Simulation summary

Compound & Symmetry & Case & Functional & Result \\
\hline
LaTiPt$_2$Ge$_2$ & #164 & - & HSE06 hybrid DFT & DOS within ~0.2 eV of E$_F$ 0.421 states/eV per atom; Voigt–Reuss–Hill shear modulus 51.48 GPa; VRH Young's modulus 136.8 GPa; elastic stiffness coefficient c$_{11}$ 260.4 GPa; elastic stiffness coefficient c$_{12}$ 135.8 GPa; elastic stiffness coefficient c$_{13}$ 71.84 GPa \\
PbCd$_3$Se$_3$Te & #25 & (010) in-plane biaxial strain of +3% & B3LYP & theoretical minimum direct band gap 2.638 eV \\